DFT results

Q: What does GFN1-xTB (tight binding) give for rhombohedral ordered InAs0.75Sb0.25 (R3m) (remark: without LO-TO splitting)?
A: The highest Γ-point phonon frequency is 228 cm-1.

Task: estimate the DFT (PBEsol) result for hexagonal Cu3Co2Pt (P-6m2) (remark: without LO-TO splitting).
Answer: highest Γ-point phonon frequency 275 cm-1

Task: estimate the DFT (PBEsol) result for Ag2BiGaS4 (I-4) (on the lattice of Ag2BiGaSe4) (remark: without LO-TO splitting).
Answer: highest Γ-point phonon frequency 272 cm-1

Q: What does DFT (PBEsol) give for RbCsBr2 (R-3m) (remark: without LO-TO splitting)?
A: The highest Γ-point phonon frequency is 84 cm-1.

Task: estimate the PET-OMAD-S (machine-learned potential) result for PtAgCu (I4mm) (remark: without LO-TO splitting).
Answer: highest Γ-point phonon frequency 216 cm-1

Q: What does r2SCAN meta-GGA give for orthorhombic ordered InP0.5As0.5 (Pmc2_1) (remark: without LO-TO splitting)?
A: The highest Γ-point phonon frequency is 316 cm-1.

Q: What does r2SCAN meta-GGA give for tetragonal ZnZr2 (I4/mmm) (remark: without LO-TO splitting)?
A: The highest Γ-point phonon frequency is 203 cm-1.

Q: What does r2SCAN meta-GGA give for monoclinic ordered SnS0.4Te0.6 (C2/m) (on the lattice of Ge5S2Te3) (remark: without LO-TO splitting)?
A: The highest Γ-point phonon frequency is 226 cm-1.

Task: estimate the HSE06 hybrid DFT result for tetragonal ordered NaIn0.5Ga0.5Se2 (I-4) (at 1 GPa) (remark: without LO-TO splitting).
Answer: highest Γ-point phonon frequency 257 cm-1

Q: What does DFT (PBEsol) give for rhombohedral Sn2ZrN4 (R3m) (remark: without LO-TO splitting)?
A: The highest Γ-point phonon frequency is 767 cm-1.

Q: What does rVV10 give for alpha-GeS (+1.6% uniaxial strain along [001], other dimensions held) (remark: without LO-TO splitting)?
A: The highest Γ-point phonon frequency is 310 cm-1.

Task: estimate the HSE06 hybrid DFT result for monoclinic ordered Na0.5Li0.5AuPbTe2 (P2) (-2% uniaxial strain along [100]) (remark: without LO-TO splitting).
Answer: highest Γ-point phonon frequency 208 cm-1